First-principles data

Calculations on a (110) film of ScRu (about 9 Å thick, with Ti for the outermost Sc) with DFT (PBEsol) yield a work function of 4.48 eV. Calculations on the (101) facet of ditantalum silicide [I4/mcm] (7.8 Å thick layer) with DFT (PBE) yield a work function of 3.75 eV. Calculations on the (100) facet of CoCu [C2/m] (10.1 Å thick layer) with vdW-DF-cx yield a work function of 4.87 eV. Calculations on the (10$\bar{1}$0) facet of hexagonal CaLi$_{2}$ (5.3 Å thick layer) with r2SCAN meta-GGA yield a work function of 2.79 eV. With r2SCAN meta-GGA, we obtain for the (010) facet of LaAu [Cmcm] (5.7 Å thick layer) a work function of 2.64 eV. Calculations on a neutral Sb antisite on the Se site (Sb$_{\mathrm{Se}}$) (next to 3 Sb) in a sheet of BiSbSe$_{3}$ (35-atom simulation cell, biaxially strained in-plane by +1.5%) with DFT (PBEsol) (remark: doubtful) yield a work function of 5.58 eV. Calculations on a 2D sheet of SnSb$_{2}$Se$_{2}$Te$_{2}$ [R3m] (2 ML) with rev-vdW-DF2 (remark: doubtful) yield a work function of 4.29 eV. With DFT (PBEsol), we obtain for the (001) surface of Al2Cu [Immm] (16.6 Å film) a work function of 4.20 eV.